At the r²SCAN level, LaBiV$_{2}$O$_{8}$ (I-4m2) (remark: doubtful) shows a mean electron mass of 1.63 electron masses.

According to GLLB-SC, Y$_{4}$AsO$_{4}$Cl (P2/m) (+1% [010] uniaxial strain) has a calculated smallest direct gap of 2.653 eV.

At the GGA-PBE level, spinel ZnY$_{2}$Se$_{4}$ shows a volume of 27.4 Å³ per atom.

At the PET-OMat-S (machine-learned potential) level, Al$_{3}$P$_{2}$As (Imm2) (-1.5% [001] uniaxial strain) shows an energy relative to the unstrained cell of 1.164 meV/atom and a uniaxial stress, positive in tension of -1.139 GPa.

At the revTPSS level, SrPd$_{2}$As$_{2}$ (I4/mmm) (+3% (001) biaxial strain, out-of-plane dimension fixed) (remark: doubtful: the k-mesh, or the interpolation on it, may be too coarse) shows a density of states within about 0.2 eV of the Fermi level of 0.412 states/eV per atom.

At the DFT-LDA level, manganese(II) oxide (MnO) (I-4m2) (+1.5% equibiaxial strain in (001)) shows a strain normal to the (001) plane of -2.370 %.

At the GGA-PBE level, V$_{3}$Mn$_{3}$Ga$_{2}$N$_{2}$ (P-4m2) (-1.5% equibiaxial strain in (110)) shows a lattice constant a of 3.875 Å, a lattice constant c of 7.610 Å, a density of 7.050 g/cm³, a mean distance to the nearest neighbour of 2.066 Å, a shortest distance from Ga to its first shell of neighbours of 2.653 Å and a longest distance from Ga to its first shell of neighbours of 2.780 Å.

At the GGA-PBE level, NbWMo5 (Fmm2) (+1.6% uniaxial strain along [001]) shows a density of states within about 0.2 eV of the Fermi level of 0.526 states/eV per atom.